Computed values

DFT (r2SCAN) predicts that the (10-1) surface of ZrNb5C6 in C2/m has a vacuum work function of 3.5 eV.